Crystal; Case; Theory; Remark; Initial-state O 1s binding-energy shift (relative to its element's mean in the defect-free film) [eV]; Initial-state O 1s binding-energy shift (relative to the same atom without the defect) [eV]
low-density non-crystalline InGaZnO4 (mass density 5.53 g/cm³); "O atom (bonded to 1 In and 3 Zn; 2.77 Å from the defect) at an O vacancy holding one H (charge -1; as H on metal; the missing O was bonded to 1 In, 1 Ga and 1 Zn; nearest metals Zn at 1.8 Å, In at 2.4 Å, Ga at 2.8 Å, In at 2.9 Å and Zn at 3.0 Å)"; r2SCAN meta-GGA; "not checked against measurements; a learned potential made the glass; metals trap two of the electrons, and in HSE06 such forms are almost never as stable as charge +1; includes a lasting rearrangement of the glass; without the cell's charged background, about 0.2 eV higher per unit of positive charge; with the core hole its sign may differ"; -0.12; -0.07